Calculated properties

crystal	symmetry	case	functional	remark	DFT-r2SCAN energy of side-by-side H2O dissociation products [eV]
SrGaSn	P63/mmc	(10-14) surface	DFT (r2SCAN)	on (10−14), O next to Sr, H to Ga	-1.21
LiTmCu4(110) surface	F-43m	-	DFT (r2SCAN)	on (110), O next to Cu, Li and Tm, H to Cu and Tm	-2.71
Mn4N3(100) surface	I4/mmm	-	DFT (r2SCAN)	on (100), O next to Mn, H to N	-0.22
Fe6Ge5(021) surface	C2/m	-	DFT (r2SCAN)	on (021), next to Fe and Ge	-0.38
HfTiN2(10-14) surface	R-3m	-	DFT (r2SCAN)	on (10−14), O next to Hf, H to N	-1.07
HfZr2C3(10-12) surface	P-3m1	-	DFT (r2SCAN)	on (10−12), O next to Hf, H to C	-1.16
Ti3Ta2C4	C2/m	(31-2) surface	DFT (r2SCAN)	on (31−2), O next to Ta and Ti, H to C	-1.51
TaWB(010) surface	Cm	-	DFT (r2SCAN)	on (010), O next to Ta, H to W	-2.58